Computed values

monoclinic ZnSnBr4 [C2/c, No. 15] / r2SCAN+rVV10 / band centre from the valence band top (filled shells, Br 4p) -2.08 eV
monoclinic ordered CsGaTe0.5S1.5 [Cm, No. 8] / r2SCAN+rVV10 / band centre from the valence band top (filled shells, Te 5s) -9.75 eV / electrons per atom (filled shells, Te 5p) 4.6 / band centre from the valence band top (filled shells, Te 5p) -1.12 eV / electrons per atom (filled shells, S 3p) 4.8 / band centre from the valence band top (filled shells, S 3p) -1.99 eV
orthorhombic La2CuInS5 [Pnma, No. 62] / r²SCAN / band centre from the valence band top (filled shells, In 5s) -6.42 eV / electrons per atom (filled shells, In 5p) 1.5 / electrons per atom (filled shells, S 3p) 4.7 / band centre from the valence band top (filled shells, S 3p) -2.85 eV
cubic ordered Cu3Ta0.5Nb0.5Se4 [F-43m, No. 216] / r²SCAN / band centre from the valence band top (filled shells, Se 4p) -3.26 eV
trigonal Cs2Ga6Ge3Te14 [P-3m1, No. 164] / r2SCAN+rVV10 / band centre from the valence band top (filled shells, Ge 4s) -8.27 eV / electrons per atom (filled shells, Ge 4p) 2.4 / electrons per atom (filled shells, Te 5s) 1.7 / band centre from the valence band top (filled shells, Te 5s) -10.79 eV / electrons per atom (filled shells, Te 5p) 4.3 / band centre from the valence band top (filled shells, Te 5p) -2.29 eV
orthorhombic KTl2CdCl5 [Immm, No. 71] / r2SCAN+rVV10 / band centre from the valence band top (filled shells, Cd 4d) -7.13 eV / electrons per atom (filled shells, Cl 3p) 5.6 / band centre from the valence band top (filled shells, Cl 3p) -1.81 eV
Rb3Sr2USe6 [C2/m] / r2SCAN+rVV10 / band centre from the valence band top (filled shells, Se 4p) -1.23 eV
Ag2MgSnTe4 [I-42m] / r2SCAN+rVV10 / band centre from the valence band top (filled shells, Te 5s) -11.27 eV / electrons per atom (filled shells, Te 5p) 4.7 / band centre from the valence band top (filled shells, Te 5p) -2.60 eV